Simulation summary

crystal & space group & theory & result \\
\hline
Ti3NiIr2GaAl2 & Amm2 & r2SCAN & resistivity–mean free path product along the worst axis 165 ×10⁻¹⁶ Ω m² \\
Zr2VN2 & C2/m & r2SCAN & resistivity–mean free path product along the worst axis 33.8 ×10⁻¹⁶ Ω m² \\
monoclinic Pd$_6$MnSb$_2$ & C2/m, #12 & r2SCAN & resistivity–mean free path product along the worst axis 21.3 ×10⁻¹⁶ Ω m² \\
Sc5SiO5 & C2/m & r2SCAN & resistivity–mean free path product along the worst axis 88.7 ×10⁻¹⁶ Ω m² \\
Mg5InSn4 & P4/mmm & r2SCAN & resistivity–mean free path product along the worst axis 8.79 ×10⁻¹⁶ Ω m² \\
hexagonal IrMg$_2$Ge & P6$_3$/mmc, #194 & r2SCAN & resistivity–mean free path product along the worst axis 107 ×10⁻¹⁶ Ω m² \\
TiFeNiIr & Pmmm & r2SCAN & resistivity–mean free path product along the worst axis 12.7 ×10⁻¹⁶ Ω m²; degree of spin polarization of the current -44 % \\
tetragonal Ta$_2$HfSi$_2$ & P4/mbm, #127 & r2SCAN & resistivity–mean free path product along the worst axis 34.6 ×10⁻¹⁶ Ω m² \\
TmCo₂B₂C & No. 139 & r2SCAN & resistivity–mean free path product along the worst axis 23.2 ×10⁻¹⁶ Ω m² \\
orthorhombic Pd$_5$La$_3$Ge & Imma, #74 & r2SCAN & resistivity–mean free path product along the worst axis 38.6 ×10⁻¹⁶ Ω m² \\
monoclinic Bi$_2$In$_3$La & C2/c, #15 & r²SCAN+rVV10 & resistivity–mean free path product along the worst axis 26.5 ×10⁻¹⁶ Ω m² \\
orthorhombic SnZn$_2$Hf$_2$ & Cmmm, #65 & r2SCAN & resistivity–mean free path product along the worst axis 19.3 ×10⁻¹⁶ Ω m² \\